Crystal & Case & Functional & Remark & Bond dissociation energy at 0 K [eV] \\
\hline
gas-phase dissociation FeCp2 → FeCp + Cp & - & r2SCAN-D4//ωB97X-D3(BJ) & not checked against measurements; a ground state's spin is unsure & 4.57 \\
gas-phase dissociation 2-C5F8 → CF3CF2CCCF2 + F & parent molecule: octafluoro-2-pentyne & ωB97M-V//ωB97X-D3(BJ) & not checked against measurements & 4.87 \\
gas-phase dissociation OsCp2 → OsCp + Cp & - & ωB97M-V//ωB97X-D3(BJ) & not checked against measurements; a structure keeps a stray imaginary mode & 6.80 \\
cleavage of the PbH–H bond in gas-phase PbH$_{2}$ & - & PBE0-D3(BJ)//ωB97X-D3(BJ) & not checked against measurements & 2.09 \\
gas-phase dissociation SbH2Ph → SbH2 + Ph & - & PBE0-D3(BJ)//ωB97X-D3(BJ) & not checked against measurements & 2.74 \\
gas-phase dissociation Au(CNMe) → Au + CNMe & CNMe: methyl isocyanide & CCSD(T)//ωB97X-D3(BJ) & not checked against measurements & 0.97 \\
the gas-phase dissociation Al(OH) → Al + OH & - & PBE0-D3(BJ)//ωB97X-D3(BJ) & not checked against measurements & 5.40 \\
gas-phase dissociation GaBr3(thf) → GaBr2(thf) + Br & thf: tetrahydrofuran & B2GP-PLYP-D3(BJ)//ωB97X-D3(BJ) & not checked against measurements & 3.88 \\
gas-phase dissociation MoCl5(SMe) → MoCl5 + SMe & - & PBE0-D3(BJ)//ωB97X-D3(BJ) & not checked against measurements & 0.85 \\
gas-phase dissociation InMe3(OMe2) → InMe3 + Me2O & - & ωB97M-V//ωB97X-D3(BJ) & not checked against measurements & 0.54 \\
vapor-phase elimination of atomic Cl from AlCl2(OCH2CF3) to give AlCl(OCH2CF3) & - & PBE0-D3(BJ)//ωB97X-D3(BJ) & not checked against measurements & 4.96 \\
cleavage of the RhF$_{2}$–Cl bond in gas-phase RhF$_{2}$Cl & - & B2GP-PLYP-D3(BJ)//ωB97X-D3(BJ) & not checked against measurements & 1.98 \\